First-principles data

formula & case & theory & remark & result \\
\hline
ethylenediamine-assisted hydrolysis of the Si–N bond in the silicon nitride cluster model SiF₃-NHSiH₃ in aqueous solution & associative attack at 1 molar etchant, with 3 more water molecules included explicitly & r2SCAN-D4/SMD//B3LYP-D4 & this method missed its lab check; no saddle was found, so a constrained structure stands in for it; in ωB97M-V/SMD it lies below a neighboring minimum, so is no barrier from that side & Gibbs energy of the first transition state relative to the separated reactants (Si-O forms, 25 °C) 19.9 kJ/mol \\
amorphous ternary oxide containing gallium and zinc in a mole ratio of 2 to 1 & O atom (bonded to 2 Ga and 1 Zn; 3.89 Å from the defect) at an O vacancy (charge +2; the missing O was bonded to 3 Ga; nearest metals Ga at 2.2 Å, Ga at 2.2 Å, Ga at 2.8 Å, Ga at 3.3 Å and Zn at 3.4 Å) & r²SCAN & such values missed their lab check; a learned potential made the glass; includes a lasting rearrangement of the glass & quadrupole coupling C_Q of ¹⁷O 5.94 MHz; field-gradient asymmetry η 0.28 \\
reaction Ni(cyclo[C(CHCH3)CHCHCHCH])(EtCp)* → Ni(EtCp)* + cyclo[C(CHCH3)CHCHCHCH]* on Al/Ni-terminated NiAl(110) & - & harmonic transition-state theory on RPBE//rev-vdW-DF2 & no saddle, as the path falls straight to the products & log10 of the forward rate constant in s⁻¹ (200 °C) 11.7; log10 of the forward rate constant in s⁻¹ (300 °C) 12.0; log10 of the forward rate constant in s⁻¹ (400 °C) 12.2; log10 of the backward rate constant in s⁻¹ (300 °C, per site at unit coverages) -0.4 \\
W(CH3C(CH2)(CH3)N)((CH3)3CN)(N(CH3)2)2 adsorbed on Si-terminated tetragonal WSi2(112) & - & rev-vdW-DF2 & this method missed its lab check & formation energy (against W(s), CH4(g), NH3(g) and H2(g)) 6.99 eV \\
o-ZrO₂ (Pca2₁, polar) with 3.12% of O sites vacant and uncompensated & supercell of Zr₃₂O₆₂, σ_ij = 0 for all components & r2SCAN+rVV10 & - & mean Born effective charge of Zr 5.29 e; mean Born effective charge of O -2.73 e \\
amorphous In-Ga-Zn oxide (In:Ga:Zn = 4:1:1) & O atom (neighbours Ga at 1.90 Å (which has 5 O), In at 2.01 Å (5 O), In at 2.07 Å (6 O)), defect-free, quenched sample 3, 1 eV broadening, energy scale calibrated to ZnO's measured peak & LAK with a full core hole on r2SCAN geometries & such values missed their lab check; a learned potential made the glass & onset of the O K-edge absorption (where the cross-section reaches 0.25 Mb) 531.69 eV; centroid of the O K-edge absorption (over 528 to 548 eV) 538.48 eV; peak energy of the O K-edge absorption (1st of 2 peaks) 534.0 eV; peak energy of the O K-edge absorption (2nd of 2 peaks) 537.3 eV \\
bare Cu(111) surface & reaction EtI → C2H4I* + H* (by C-H scission; EtI = iodoethane), 0.88 nm² periodic slab model & optB88-vdW//r2SCAN+rVV10 & not checked against measurements & reaction energy (from the separated reactants to the adsorbed products, with the surface annealed) 0.09 eV \\
clean GaN(10-10) under −3.0% biaxial strain & reaction Ga(CH3)3(g) → Ga(CH3)2* + CH3* (dissociative adsorption; Ga(CH3)2 goes to the N atom and CH3 to the Ga atom) at two bonded surface atoms (bare Ga and bare N), 1.24 nm² simulation cell & ωB97M-V//r2SCAN+rVV10 & not checked against measurements & adsorption energy before reaction (negative if bound) -1.91 eV; reaction energy (from the separated reactants to the product) -2.80 eV \\